crystal; case; theory; remark; result
an O vacancy with added NH near the interface of amorphous ZrO2 on amorphous Al2O3; 0.1 Å into the amorphous Al2O3 from interface 1; r²SCAN; "one site in one model; this method missed its lab check"; "N-H bond length, charge state 0 1.027 Å; harmonic N-H stretch wavenumber, charge state 0 3351 cm⁻¹; anharmonic N-H stretch wavenumber, charge state 0 3204 cm⁻¹; harmonic N-D stretching-mode wavenumber in the 0 charge state 2449 cm⁻¹; anharmonic N-D stretch wavenumber at charge state 0 2370 cm⁻¹"
As vacancy with added NH near the interface of Al2O3 on As-terminated In0.5Ga0.5As(001); 1.1 Å beneath the top (001) surface of In0.5Ga0.5As, As-terminated, in contact with Al2O3, interface 1; r²SCAN; "one site in one model; this method missed its lab check"; "N-H bond length, charge state +1 1.027 Å; harmonic N-H stretch wavenumber, charge state +1 3362 cm⁻¹; anharmonic N-H stretch wavenumber, charge state +1 3210 cm⁻¹; harmonic N-D stretching-mode wavenumber in the +1 charge state 2457 cm⁻¹; anharmonic N-D stretch wavenumber at charge state +1 2375 cm⁻¹"